NaCdPS4 (space group I-4) / DFT-PBEsol / lowest zone-centre optic mode frequency (negative when imaginary) 30.04 cm⁻¹ / average ε∞ 4.364 / directionally averaged long-wavelength refractive index 2.089 / birefringence n∥ − n⊥ relative to the optic axis -0.008
BBr3 (space group P63/m, hexagonal) / PBEsol+D3 / lowest zone-centre optic mode frequency (negative when imaginary) 36.85 cm⁻¹
Fe2AlGa3O8 (space group R-3m, rhombohedral) / MACE-MPA-0 (machine-learned potential) (remark: not the ground state) / lowest zone-centre optic mode frequency (negative when imaginary) 123.4 cm⁻¹
LaCu2Ga2 (space group I4/mmm) / DFT-HSE06 / lowest zone-centre optic mode frequency (negative when imaginary) 44.82 cm⁻¹
Pt2CuLi (space group Pmmm) / MACE-MPA-0 (machine-learned potential) / lowest zone-centre optic mode frequency (negative when imaginary) 54.99 cm⁻¹
Zr3N2 (space group R-3m), on the lattice of Ti3N2 / PET-OMat-S (machine-learned potential) / lowest zone-centre optic mode frequency (negative when imaginary) 154.3 cm⁻¹
TiNb5 (space group Cmmm) / DFT-r2SCAN / lowest zone-centre optic mode frequency (negative when imaginary) 88.80 cm⁻¹
CrB-type YGe / PET-OMAD-S (machine-learned potential) / lowest zone-centre optic mode frequency (negative when imaginary) 100.7 cm⁻¹